PBEsol predicts that a Mn-for-Ru substitution in tetragonal Hf2MoRu (P4/mmm) (site fraction 1/8) has a near-Fermi-level density of states (DOS, window half-width ≈ 0.4 eV) of 0.919 states/eV per atom.
PBEsol gives orthorhombic La3Y2Sc4Ga6 (F222) a near-Fermi-level density of states (DOS, window half-width ≈ 0.4 eV) of 1.037 states/eV per atom and a mixing energy relative to LaSc2Ga2 and LaY2Ga2 in the I4/mmm structure of 9.293 meV atom⁻¹.
HSE06 predicts that a neutral vacant Ti site (6-fold site) in tetragonal Ba2Ti5O9 (P4/mmm) (32 atoms/cell) has a near-Fermi-level density of states (DOS, window half-width ≈ 0.4 eV) of 0.175 states/eV per atom.
r2SCAN gives a Bi-for-Mo substitution (site 2 of 2) in trigonal WMo2VSe8 (P3m1) (site fraction 1/6) a near-Fermi-level density of states (DOS, window half-width ≈ 0.4 eV) of 0.204 states/eV per atom, a degree of spin polarisation around EF of 3.34 %, a net magnetic moment of the simulation cell (spin only) of 3.292 μ_B and a maximum atom-resolved spin moment of 1.163 μ_B.